Q: What does r2SCAN+rVV10 give for TeSO5 (P-1)?
A: The formation energy from the elements is -1.3 eV per atom.

Task: estimate the r2SCAN+rVV10 result for cubic HgInNa2 (F-43m, no. 216).
Answer: formation energy from the elements -0.2 eV per atom

Task: estimate the r2SCAN result for tetragonal AcBiCr15O64Sr15 (P-4, no. 81).
Answer: formation energy from the elements -2.5 eV per atom

Task: estimate the r2SCAN result for HfTiW4 (F-43m).
Answer: formation energy from the elements -0.1 eV per atom

Q: What does r2SCAN give for hexagonal Ba3S7SnTi (P63, no. 173)?
A: The formation energy from the elements is -1.8 eV per atom.

Task: estimate the r2SCAN result for hexagonal Al2GaRh (P63/mmc, no. 194).
Answer: formation energy from the elements -0.6 eV per atom

Q: What does r2SCAN give for Ba2PdPt (P21/m)?
A: The formation energy from the elements is -0.7 eV per atom.

Q: What does r2SCAN+rVV10 give for tetragonal Ge4KNb16Te16 (P4/m, no. 83)?
A: The formation energy from the elements is -0.6 eV per atom.